DFT results

At the r2SCAN+rVV10 level, the band of the rock of CH3 bonded to Al and Rh (the lower in wavenumber of 2 such; one mode per cell) at the reacting site after the step AlMe3 → AlMe2* + Me* on bare Rh(111) (1.0 nm² cell) (remark: such values missed their lab check in r2SCAN+rVV10; the product may have lower forms) shows a harmonic wavenumber of 595 cm-1 and a harmonic wavenumber with D in place of H of 443 cm-1.